First-principles data

Calculations on the (100) surface of BeCdSn2As4 [I-4] (14.5 Å film) with optPBE-vdW (remark: doubtful: it includes the strain energy of another functional's geometry) yield a surface energy σ of 0.74 J m-2.

With PET-OMat-S (machine-learned potential), we obtain for a (100)-oriented surface of ordered GaP₀.₆As₀.₄ [C2] (8.7 Å thick) a surface energy σ of 0.96 J m-2.

Calculations on a (100)-oriented surface of Ti₃Zn₂Ga [Cmmm] (7.9 Å thick) with DFT-LDA (remark: doubtful: it includes the strain energy of another functional's geometry) yield a surface energy σ of 2.00 J m-2.

With HISS, we obtain for a (100)-oriented surface of GaAlAsSb [Pmm2] (6.3 Å thick) (remark: doubtful: it includes the strain energy of another functional's geometry) a surface energy σ of 0.78 J m-2.

Calculations on a (110)-oriented surface of TiMnIrZn [F4̄3m] (8.5 Å thick) with DFT-LDA (remark: doubtful: it includes the strain energy of another functional's geometry) yield a surface energy σ of 2.20 J m-2.

Calculations on a (101̄1)-oriented surface of Pt₇Ag₆ [R3̄m] (9.0 Å thick) with PET-OMat-S (machine-learned potential) yield a surface energy σ of 1.10 J m-2.

With HSE06 hybrid DFT, we obtain for a (100)-oriented surface of orthorhombic BiMnO₃ (8.4 Å thick) (remark: doubtful: it includes the strain energy of another functional's geometry) a surface energy σ of 0.26 J m-2.

With r2SCAN meta-GGA, we obtain for the (100) surface of CsAgCl2 [P4/nmm] (7.4 Å film) a surface energy σ of 0.21 J m-2.